{"compound": "amorphous SiO2 with 4.1 F per nm²", "system": "etch step (*O)2SiF2 + CF4(g) → (*O)SiF3 + *OCF3 (CF4 breaking the Si-O back bond), at the Si that starts bonded to F at 1.56, F at 1.58, O at 1.60 and O at 1.61 Å, whose 1.61 Å bond breaks, 1.45 nm² cell", "method": "r²SCAN+rVV10", "remark": "one patch of a glass that a learned potential made; one site of one small amorphous model; the surface is metastable, as it has a lower form", "Si-F distance at the transition state (a bond that the reaction forms) [Å]": 1.74, "O-C distance at the transition state (a bond that the reaction forms) [Å]": 2.31, "fluorine–carbon separation in the transition state for the bond that breaks [Å]": 2.26, "silicon–oxygen separation in the transition state for the bond that breaks [Å]": 1.71, "lower limit for the imaginary reaction-coordinate frequency of the activated complex [1/cm]": 213}
{"compound": "Si(100)-(2×1):H with one H on each dimer atom", "system": "etch step (*Ge)2(*GeH)SiF + HF(g) + H2O(g) → (*Ge)2SiF2 + *GeH2 + H2O(g) (HF breaking the Si-Ge dimer bond, with H2O as the proton's relay; Ge in place of three of the site's Si neighbours), 1.18 nm² cell", "method": "r²SCAN+rVV10", "remark": "the saddle covers only a later part of the step", "Si-F separation at the saddle point (bond formed in the reaction) [Å]": 1.67, "O-H separation at the saddle point (bond formed in the reaction) [Å]": 1.01, "Ge-H separation at the saddle point (bond formed in the reaction) [Å]": 2.13, "fluorine-hydrogen distance in the transition-state geometry, for the bond that breaks [Å]": 1.53, "oxygen-hydrogen distance in the transition-state geometry, for the bond that breaks [Å]": 1.04, "silicon-germanium distance in the transition-state geometry, for the bond that breaks [Å]": 3.30}
{"compound": "hydrogen-passivated Si₀.₅Ge₀.₅(100)-2×1 surface with a single H bonded to every dimer atom", "system": "etch step (*Ge)2(*GeH)SiH + HF(g) → (*Ge)(*GeH)SiHF + *GeH (HF breaking the Si-Ge back bond), at the Si that starts bonded to H at 1.49, Ge at 2.38, Ge at 2.39 and Ge at 2.45 Å, whose 2.39 Å bond breaks, 1.22 nm² cell", "method": "r²SCAN+rVV10", "remark": "one random arrangement of the alloy", "Si-F distance at the transition state (a bond that the reaction forms) [Å]": 1.95, "Ge-H distance at the transition state (a bond that the reaction forms) [Å]": 1.90, "fluorine–hydrogen separation in the transition state for the bond that breaks [Å]": 1.08, "silicon–germanium separation in the transition state for the bond that breaks [Å]": 2.86, "lower limit for the imaginary reaction-coordinate frequency of the activated complex [1/cm]": 515}